According to HSE, a (001)-oriented film of Co2Ni (slab thickness ca. 10 Å, Miller indices {100} referred to the underlying cubic lattice) has a work function of 4.4 eV. At the HISS level, the (110) surface of V3Au2 (space group I4/mmm) (8.6 Å film) shows a work function of 4.6 eV. According to DFT-LDA, the MoNiAs(10-10) surface (space group P-62m) (20.6 Å thick) has a work function of 4.4 eV. At the rev-vdW-DF2 level, the Ti3Ta(100) surface (space group Imm2) (4.2 Å thick) shows a work function of 3.6 eV.